Computed values

When Au3Pt3Mn2 in Pmmm, no. 47 is calculated with MACE-MPA-0 (machine-learned potential) (remark: without LO-TO splitting), the top zone-centre optical mode is 184 cm⁻¹.